First-principles data

According to GGA-PBEsol, the band of the symmetric Ru-C stretch of CH bonded to two C and Ru (mixed with the bend of OH bonded to Hf and Ru; one mode per cell) at the reacting site after the step O-H* + Ru(EtCp)(dmpd) → O-Ru(EtCp)* + Hdmpd (dmpd = 2,4-dimethylpentadienyl) on hydroxylated (-111) surface of monoclinic HfO$_2$ with 2.3 terminal OH/nm² and 2.3 bridging OH/nm² (supercell cross-section 1.3 nm²) (remark: such values missed their lab check in r2SCAN+rVV10; the product may have lower forms) has a harmonic wavenumber of 374 cm-1.
According to rev-vdW-DF2, the band of the rock of CH3 bonded to N (mixed with the rock of CH3 bonded to C; rock of CH2 bonded to C and N; the higher in wavenumber of 2 such; one mode per cell) at the reacting site after the step (O)2Hf(NEtMe)2* + H2O → (O)2Hf(NEtMe)(OH)* + HNEtMe (earlier: Hf(NEtMe)4 binds at O-H and loses NEtMe as HNEtMe, then the grafted group loses NEtMe as HNEtMe to another O-H) on amorphous SiO$_2$ surface carrying 4.1 × 10¹⁴ OH/cm² (supercell cross-section 1.5 nm²) (remark: such values missed their lab check in r2SCAN+rVV10; one small patch, and a learned potential made the glass; the product may have lower forms) has a harmonic wavenumber of 1199 cm-1.
According to rev-vdW-DF2, the band of the bend of CH bonded to two C and Ru (mixed with the skeletal bend at CH bonded to two C and Ru; the 4th highest in wavenumber of 4 such; 6 modes per cell) at the reacting site after the step N-H* + Ru(EtCp)(dmpd) → N-Ru(EtCp)* + Hdmpd (dmpd = 2,4-dimethylpentadienyl) on NH$_2$/NH-terminated β-Si$_3$N$_4$(0001) (6.0 NH$_2$ nm⁻², 6.0 NH nm⁻²) (supercell cross-section 1.5 nm²) (remark: such values missed their lab check in r2SCAN+rVV10; the product may have lower forms) has a harmonic wavenumber (intensity-weighted mean) of 837 cm-1.
According to HSE06-D3(BJ), the band of the C-H stretch of CH3 bonded to N (the 2nd highest in wavenumber of 3 such; 2 modes per cell) at the reacting site after the step SiMe3(NMe2) → SiMe3* + NMe2* on bare MgO(100) surface with no adsorbates (supercell cross-section 1.4 nm²) (remark: such values missed their lab check in r2SCAN+rVV10; the product may have lower forms) has a harmonic wavenumber (intensity-weighted mean) of 2902 cm-1.
At the HSE06 at r2SCAN's lattice level, the P$_\text{Si}$–Va$_\text{Si}$ pair in 4H-silicon carbide (space group P6$_3$mc, no. 186) (4H polytype, charge -2, C1 but nearly Cs symmetry, local vibrational mode: the 2nd highest of 3 found about its light atoms, mostly of atoms other than the defect's P, in a phonon gap) (remark: its lab check passed, but had no case like this) shows a harmonic wavenumber of 733 cm-1.
According to r2SCAN+rVV10, the band of the C-H stretch of CH3 bonded to three Mo (one mode per cell) at the reacting site after the step AlMe2(OiPr) → AlMe(OiPr)* + Me* on bare molybdenum (110) substrate (supercell cross-section 1.1 nm²) (remark: such values missed their lab check in r2SCAN+rVV10; the product may have lower forms) has a harmonic wavenumber of 2883 cm-1, an anharmonic wavenumber (Morse estimate) of 2740 cm-1 and a harmonic wavenumber with D in place of H of 2122 cm-1.
At the rev-vdW-DF2 level, the band of the umbrella of CH3 bonded to three Ru (3 modes per cell) at the reacting site after the step AlMe2* → AlMe* + Me* (earlier: AlMe3 monomer dissociates at its bond to Me) on bare Ru(0001) (1.0 nm² cell) (remark: such values missed their lab check in r2SCAN+rVV10; one Me had left the Al atom beforehand, which the equation doesn't show; the product may have lower forms) shows a harmonic wavenumber (intensity-weighted mean) of 1151 cm-1.
According to GGA-PBEsol, the band of the skeletal bend at N bonded to two C and two Ir (mixed with the skeletal bend at Ir bonded to 9 Ir and N; antisymmetric Ir-N stretch of N bonded to two C and two Ir; the 2nd highest in wavenumber of 3 such; one mode per cell) at the reacting site after the step Ti(NMe2)4 → Ti(NMe2)3* + NMe2* on bare iridium (111) substrate (supercell cross-section 1.0 nm²) (remark: such values missed their lab check in r2SCAN+rVV10; the product may have lower forms) has a harmonic wavenumber of 417 cm-1.
According to GGA-PBEsol, the band of the rock of NH2 bonded to Hf and Si (mixed with the twist of NH2 bonded to Hf and Si; one mode per cell) at the reacting site after the step N-H* + Hf(NEtMe)4 → N-Hf(NEtMe)3* + HNEtMe on Si(100)-(2×1) surface made up of H–Si–Si–NH$_2$ dimers with all NH$_2$ groups on one side of the row (supercell cross-section 1.2 nm²) (remark: the product may have lower forms) has a harmonic wavenumber of 469 cm-1.
According to rev-vdW-DF2, the band of the rock of CH3 bonded to N (mixed with the antisymmetric Hf-N stretch of N bonded to two C and Hf; the 4th highest in wavenumber of 4 such; 3 modes per cell) at the reacting site after the step C-H* + Hf(NMe2)4 → C-Hf(NMe2)3* + HNMe2 on (111)-oriented diamond with hydrogen termination (one H per topmost C) (supercell cross-section 0.9 nm²) (remark: the product may have lower forms) has a harmonic wavenumber (intensity-weighted mean) of 523 cm-1.
According to r2SCAN+rVV10, a gain peak (mostly the O-H stretch of hydrogen-bonded OH bonded to Ga and In) in the infrared difference spectrum (after less before, reacting groups only, field normal to the surface, 20 cm-1 line width) of the step O-H* + O-AlCl2* → (O)2AlCl* + HCl (earlier: AlCl3 monomer binds at O-H and loses Cl as HCl) on amorphous InGaZnO$_4$ surface carrying 6.9 × 10¹⁴ OH/cm² (supercell cross-section 1.2 nm²) (remark: such values missed their lab check in r2SCAN+rVV10; one small patch, and a learned potential made the glass; other bonds also changed, which the equation doesn't show; the product may have lower forms) has a harmonic wavenumber of 2956 cm-1.
At the GGA-PBEsol level, the band of the O-H stretch of hydrogen-bonded OH bonded to two La (one mode per cell) at the reacting site before the step O-H* + MoO2Cl2 → O-MoO2Cl* + HCl on hydroxyl-covered (0001) facet of hexagonal-phase La$_2$O$_3$ (10.0 OH/nm²) (supercell cross-section 1.2 nm²) (remark: such values missed their lab check in r2SCAN+rVV10; one of several forms of this termination) shows a harmonic wavenumber of 3478 cm-1.